DFT results

| Crystal | Space group | System | Method | Remark | Result |
|---|---|---|---|---|---|
| ordered Si<sub>1.5</sub>Ge<sub>1.5</sub>N<sub>4</sub> | Pm | - | MACE-MPA-0+D3(BJ) (machine-learned potential) | - | Ge<sub>3</sub>N<sub>4</sub>–Si<sub>3</sub>N<sub>4</sub> mixing energy (P63/m endmembers as reference) 9.915 meV/atom |
| Ba2ZrSnO6 | P4/mmm | Sb substituting for Sn, 1 in 4 | rev-vdW-DF2 | - | calculated HOMO-LUMO gap 0.000 eV |
| Ge<sub>2</sub>Sn | P-3m1 | - | PET-OMAD-S (machine-learned potential) | - | average volume per atom 27 A^3/atom |
| GaIn6P7 | R3m | - | AM05 | - | calculated largest E<sub>g</sub> near the Fermi energy 0.523 eV; calculated HOMO-LUMO gap 0.523 eV |
| TaCr2 | Fd-3m | - | PBE+SOC | doubtful | mean density of states in a window of roughly ±0.4 eV centred on E<sub>F</sub> 0.970 states/eV per atom |
| Zr<sub>3</sub>ScN<sub>4</sub> | Pm-3m | - | DFT (PBE) | - | a 4.575 angstrom |
| ordered Si<sub>0.5</sub>Ge<sub>0.5</sub> | R-3m | (11-20) surface, H-passivated thin film, t = 5.9 Å | PET-OMat-S (machine-learned potential) | - | surface formation energy with respect to the bulk and H<sub>2</sub> molecules 0.154 J m⁻² |
| thortveitite-type Y<sub>2</sub>Si<sub>2</sub>O<sub>7</sub> | - | (110) surface, d<sub>slab</sub> = 5.4 Å | HSE06@PBE | - | calculated smallest direct gap 5.376 eV |